Formula, Space group, Functional, Result
SrInGe, C2/m, r2SCAN meta-GGA, interband imaginary permittivity ε″ at 3 eV 21; interband imaginary permittivity ε″ at 5 eV 5.2
LaRhSn3, P2/m, r2SCAN meta-GGA, interband imaginary permittivity ε″ at 0.5 eV 38; interband imaginary permittivity ε″ at 0.75 eV 19; interband imaginary permittivity ε″ at 1 eV 14; interband imaginary permittivity ε″ at 1.25 eV 15; interband imaginary permittivity ε″ at 1.5 eV 17; interband imaginary permittivity ε″ at 2 eV 17
Mn2CoGe, P4/mmm, r2SCAN meta-GGA, interband imaginary permittivity ε″ at 3 eV 14; interband imaginary permittivity ε″ at 5 eV 9.1
Sr2Pd12Cu5, R-3m, r2SCAN meta-GGA, interband imaginary permittivity ε″ at 3 eV 13; interband imaginary permittivity ε″ at 5 eV 5.0
YbBi2, Cmcm, r2SCAN+rVV10, interband imaginary permittivity ε″ at 3 eV 13; interband imaginary permittivity ε″ at 5 eV 6.3
NbIr, P21/m, r2SCAN meta-GGA, interband imaginary permittivity ε″ at 0.5 eV 42; interband imaginary permittivity ε″ at 0.75 eV 38; interband imaginary permittivity ε″ at 1 eV 31; interband imaginary permittivity ε″ at 1.25 eV 31; interband imaginary permittivity ε″ at 1.5 eV 28; interband imaginary permittivity ε″ at 2 eV 24
Ca3ScPd4, P4/mmm, r2SCAN meta-GGA, interband imaginary permittivity ε″ at 0.5 eV 47; interband imaginary permittivity ε″ at 0.75 eV 55; interband imaginary permittivity ε″ at 1 eV 45; interband imaginary permittivity ε″ at 1.25 eV 28; interband imaginary permittivity ε″ at 1.5 eV 14; interband imaginary permittivity ε″ at 2 eV 7.2
Y3Rh2PtIn3, P-62m, r2SCAN meta-GGA, interband imaginary permittivity ε″ at 3 eV 13; interband imaginary permittivity ε″ at 5 eV 6.9
PtCu2Au, Pmmm, r2SCAN meta-GGA, interband imaginary permittivity ε″ at 3 eV 10; interband imaginary permittivity ε″ at 5 eV 5.9
NiRuCuSi, F-43m, r2SCAN meta-GGA, interband imaginary permittivity ε″ at 0.5 eV 25; interband imaginary permittivity ε″ at 0.75 eV 38; interband imaginary permittivity ε″ at 1 eV 33; interband imaginary permittivity ε″ at 1.25 eV 24; interband imaginary permittivity ε″ at 1.5 eV 31; interband imaginary permittivity ε″ at 2 eV 16
Sr2AgZn4Ga3, P-4m2, r2SCAN meta-GGA, interband imaginary permittivity ε″ at 3 eV 9.8; interband imaginary permittivity ε″ at 5 eV 4.7
Au2InAl3, P-4m2, r2SCAN meta-GGA, interband imaginary permittivity ε″ at 0.5 eV 41; interband imaginary permittivity ε″ at 0.75 eV 15; interband imaginary permittivity ε″ at 1 eV 7.2; interband imaginary permittivity ε″ at 1.25 eV 4.2; interband imaginary permittivity ε″ at 1.5 eV 3.7; interband imaginary permittivity ε″ at 2 eV 4.8
Sc2Ir3Ga, P63/mmc, r2SCAN meta-GGA, interband imaginary permittivity ε″ at 0.5 eV 83; interband imaginary permittivity ε″ at 0.75 eV 55; interband imaginary permittivity ε″ at 1 eV 45; interband imaginary permittivity ε″ at 1.25 eV 46; interband imaginary permittivity ε″ at 1.5 eV 27; interband imaginary permittivity ε″ at 2 eV 19
Ca2RuIr3Ga4, P-4m2, r2SCAN meta-GGA, interband imaginary permittivity ε″ at 0.5 eV 57; interband imaginary permittivity ε″ at 0.75 eV 50; interband imaginary permittivity ε″ at 1 eV 40; interband imaginary permittivity ε″ at 1.25 eV 34; interband imaginary permittivity ε″ at 1.5 eV 29; interband imaginary permittivity ε″ at 2 eV 22
Mg4Au5Sb, P4/mmm, r2SCAN meta-GGA, interband imaginary permittivity ε″ at 3 eV 5.8; interband imaginary permittivity ε″ at 5 eV 3.4
SrLa2GeN, P4/mmm, r2SCAN+rVV10, interband imaginary permittivity ε″ at 3 eV 12; interband imaginary permittivity ε″ at 5 eV 6.5
Sc2MgZn5, Amm2, r2SCAN meta-GGA, interband imaginary permittivity ε″ at 0.5 eV 81; interband imaginary permittivity ε″ at 0.75 eV 45; interband imaginary permittivity ε″ at 1 eV 35; interband imaginary permittivity ε″ at 1.25 eV 27; interband imaginary permittivity ε″ at 1.5 eV 22; interband imaginary permittivity ε″ at 2 eV 15
HfZrPt, Pnma, r2SCAN meta-GGA, interband imaginary permittivity ε″ at 0.5 eV 46; interband imaginary permittivity ε″ at 0.75 eV 39; interband imaginary permittivity ε″ at 1 eV 33; interband imaginary permittivity ε″ at 1.25 eV 30; interband imaginary permittivity ε″ at 1.5 eV 23; interband imaginary permittivity ε″ at 2 eV 20
Ni3Ge2S2, R-3m, r2SCAN meta-GGA, interband imaginary permittivity ε″ at 0.5 eV 64; interband imaginary permittivity ε″ at 0.75 eV 36; interband imaginary permittivity ε″ at 1 eV 26; interband imaginary permittivity ε″ at 1.25 eV 27; interband imaginary permittivity ε″ at 1.5 eV 24; interband imaginary permittivity ε″ at 2 eV 20
ZrCuAl, Imma, r2SCAN meta-GGA, interband imaginary permittivity ε″ at 3 eV 12; interband imaginary permittivity ε″ at 5 eV 8.6
CaAl2, P63/mmc, r2SCAN meta-GGA, interband imaginary permittivity ε″ at 3 eV 19; interband imaginary permittivity ε″ at 5 eV 3.4
Hg2InCl, Cmcm, r2SCAN+rVV10, interband imaginary permittivity ε″ at 3 eV 14; interband imaginary permittivity ε″ at 5 eV 4.9
Sr5Mg4Ag, P4/mmm, r2SCAN meta-GGA, interband imaginary permittivity ε″ at 3 eV 4.9; interband imaginary permittivity ε″ at 5 eV 1.8
Fe3Rh4In, P4/mmm, r2SCAN meta-GGA, interband imaginary permittivity ε″ at 3 eV 20; interband imaginary permittivity ε″ at 5 eV 5.6